Calculated properties

| compound | case | theory | remark | result |
|---|---|---|---|---|
| Cl at an asymmetric GB (Σ75, 52.2°, (3 -4 0)/(2 -11 10)) in NiAl (CsCl prototype) | lowest arrangement found, 3.25 solute atoms per nm² | PBEsol + Landauer transport | the same calculation in r2SCAN missed its lab check on pure metals' clean boundaries; the solute changed the boundary's structure; a lower structure may exist; may not be converged | increase in resistance-area product over the clean boundary 0.357 fΩ m²; resistance–area product (RA) 1.05 fΩ m²; average reflection probability R for electrons incident from the (3 -4 0) grain 51.8 %; average reflection probability R for electrons incident from the (2 -11 10) grain 52.1 %; ballistic Landauer conductance per unit area 0.4967 ×10¹⁵ S/m² |
| Ag-decorated Σ3 (111)[1-10] STGB of BCC Mo | substituting for Mo, 5.82 solute atoms per nm² | r²SCAN + Landauer transport | this method missed its lab check on pure metals' clean boundaries; may not be converged | increase in resistance-area product over the clean boundary 0.553 fΩ m²; resistance–area product (RA) 1.34 fΩ m²; average reflection probability R 61.9 %; ballistic Landauer conductance per unit area 0.4621 ×10¹⁵ S/m² |
| H at the asymmetric 104° grain boundary (2 -3 5)/(-1 0 -1) in MnP-type NiSi | lowest arrangement found, 3.16 solute atoms per nm² | PBEsol + Landauer transport | the same calculation in r2SCAN missed its lab check on pure metals' clean boundaries; the solute changed the boundary's structure; may depend on the cell's size; may not be converged | increase in resistance-area product over the clean boundary -0.178 fΩ m²; resistance–area product (RA) 1.67 fΩ m²; average reflection probability R for electrons incident from the (2 -3 5) grain 48.4 %; average reflection probability R for electrons incident from the (-1 0 -1) grain 52.3 %; ballistic Landauer conductance per unit area 0.3013 ×10¹⁵ S/m² |
| fcc Rh Σ7(321)[-111] symmetric tilt GB with Cu solute | substituting for Rh, 3.7 solute atoms per nm² | PBEsol + Landauer transport | the same calculation in r2SCAN missed its lab check on pure metals' clean boundaries; may not be converged | increase in resistance-area product over the clean boundary -0.050 fΩ m²; resistance–area product (RA) 0.456 fΩ m²; average reflection probability R 51.1 %; ballistic Landauer conductance per unit area 1.121 ×10¹⁵ S/m² |
| Si at the Σ7 (21-30)[0001] symmetric tilt grain boundary in hcp Ru | substituting for Ru, 3.28 solute atoms per nm² | LAK + Landauer transport | the same calculation in r2SCAN missed its lab check on pure metals' clean boundaries; the solute changed the boundary's structure; may not be converged | increase in resistance-area product over the clean boundary 0.239 fΩ m²; resistance–area product (RA) 0.817 fΩ m²; average reflection probability R 54.5 %; ballistic Landauer conductance per unit area 0.6668 ×10¹⁵ S/m² |
| Al at the Σ11 (113)[1-10] symmetric tilt grain boundary in fcc Ir | substituting for Ir, 1.17 solute atoms per nm² | PBEsol + Landauer transport | the same calculation in r2SCAN missed its lab check on pure metals' clean boundaries; may not be converged | increase in resistance-area product over the clean boundary 0.073 fΩ m²; resistance–area product (RA) 0.351 fΩ m²; average reflection probability R 41.9 %; ballistic Landauer conductance per unit area 1.192 ×10¹⁵ S/m² |
| CsCl-type RuAl bicrystal with Zn-for-Al substitution at its Σ5 (310)[001] symmetric tilt boundary | 1.18 solute atoms per nm² | r²SCAN + Landauer transport | this method missed its lab check on pure metals' clean boundaries; may not be converged | increase in resistance-area product over the clean boundary 0.050 fΩ m²; resistance–area product (RA) 2.44 fΩ m²; average reflection probability R 76.1 %; ballistic Landauer conductance per unit area 0.3119 ×10¹⁵ S/m² |
| interstitial oxygen at the asymmetric 35.4° Σ27 grain boundary (1 -4 1)/(-11 -4 5) in face-centred cubic copper | site ranked 3 of 91 from the most stable by a learned potential, 1.23 solute atoms per nm² | LAK + Landauer transport | the same calculation in r2SCAN missed its lab check on pure metals' clean boundaries | increase in resistance-area product over the clean boundary 0.155 fΩ m²; resistance–area product (RA) 0.326 fΩ m²; average reflection probability R 26.9 %; ballistic Landauer conductance per unit area 0.8248 ×10¹⁵ S/m² |
| Al_Cu substitution at the (112)[1-10] STGB in θ-CuAl₂ | 1.21 solute atoms per nm² | LAK + Landauer transport | the same calculation in r2SCAN missed its lab check on pure metals' clean boundaries; may include another fault beside the boundary; a lower structure may exist; may not be converged | increase in resistance-area product over the clean boundary 0.021 fΩ m²; resistance–area product (RA) 0.634 fΩ m²; average reflection probability R 38.2 %; ballistic Landauer conductance per unit area 0.6024 ×10¹⁵ S/m² |